DFT results

Formula  Symmetry  Case  Method  Remark  Result
monoclinic In3Ga3Sb2P4  Cm, no. 8  -0.8% (001) biaxial strain  DFT-r2SCAN  -  calculated band gap 0.4 eV
rhombohedral Zr2N  R-3m, no. 166  -  DFT-r2SCAN  without LO-TO splitting  top optical phonon 526 cm⁻¹